Crystal & Symmetry & Case & Method & Remark & Result \\
\hline
tungsten monocarbide (WC) & P$\bar{6}$m2, #187 & Ru impurity, chemical potentials bounded by the elemental phases or spontaneous vacancy formation, competing compounds not considered & r2SCAN & this method missed its lab check & equilibrium activation energy Q for diffusion via W vacancies in the W-rich limit, measured from its lowest-energy site 10.36 eV; equilibrium activation energy for diffusion by the W vacancy mechanism, relative to its most stable site (C-rich limit) 9.90 eV \\
tungsten silicide (WSi$_{2}$) & I4/mmm, #139 & Ru impurity, chemical potentials bounded by the elemental phases or spontaneous vacancy formation, competing compounds not considered & optB86b-vdW on r²SCAN geometries & the same calculation in r2SCAN missed its lab check; may not be converged with the cell's size; this route is in doubt & equilibrium activation energy Q for diffusion via W vacancies in the W-rich limit, measured from its lowest-energy site 9.17 eV; equilibrium activation energy for diffusion by the W vacancy mechanism, relative to its most stable site (Si-rich limit) 8.25 eV \\